cubic intermetallic Fe5Co24(110) surface [I-43m] by DFT-r2SCAN => specific surface energy 2.42 J/m²
tetragonal intermetallic Mn3Co4Sn(116) surface [I4/mmm] by DFT-r2SCAN => specific surface energy 1.98 J/m²